At the PBEsol level, a molybdenum substitutional on gallium (MoGa) (site 1 of 2) in monoclinic Ga2Se3 (1 in 12) shows a net spin magnetic moment per cell of 1 μ_B and a largest on-site spin moment of 0.578 μ_B.